Computed values

r²SCAN run on fcc Cu Σ7 (321)[-111] symmetrical tilt boundary containing Mn, on a Cu site at a distance of 3.0 Å from the grain boundary plane, 1 solute atom per 0.96 nm² of boundary (remark: this method missed its lab check) finished: dopant or impurity segregation energy, bulk Cu substitutional site as zero (negative if trapped) = -0.08 eV